compound	symmetry	system	theory	remark	electron band mass [m₀]
Pd3P2S8	P-3m1	-0.5% biaxial strain in the (0001) plane	rev-vdW-DF2	-	1.03
AlNa$_{3}$P$_{2}$	C2/c	-	PBEsol	doubtful: it relaxed to a cell whose proportions differ from the given one's by over 8%	0.22
InScYN$_{3}$	P3m1	under uniaxial strain of -2% in the [0001] direction	r2SCAN	-	0.50
AlScLa$_{2}$O$_{6}$	I4/m	-	PBEsol	-	0.67